First-principles data

## O in a subsurface interstitial site below the Si-terminated (021) surface of C49-TiSi2, axes a < c < b, the most weakly bound atom of an adsorbed layer of 9.8 O atoms/nm² (8 per cell), with the others left on the surface, most stable site 2.37 to 4.73 Å deep
r²SCAN+rVV10 on rescaled rev-vdW-DF2 geometries results
remark: the same calculation in rev-vdW-DF2 missed its lab check on pure metals; the real surface would probably be partly covered by its own adatoms; the layer reconstructs the surface, and other reconstructions may be lower; a whole plane shifted sideways, so it may depend on the slab's size
energy relative to adsorbed O: 2.34 eV